{"compound": "Sr5Sn2P6", "space_group": "Pbam", "method": "DFT (r2SCAN)", "calculated Kane energy E_P of the lowest direct interband transition [eV]": 0.10}